Calculated properties

2H-SiC | rSCAN (remark: doubtful: it includes the strain energy of another functional's geometry) | energy relative to the R3m phase 4.09 meV atom⁻¹